Computed values

Compound  Space group  Functional  Formation energy from the elements [eV/atom]
Cu$_2$Zn$_3$Sb$_4$O$_{16}$  P1  r²SCAN+U  -1.26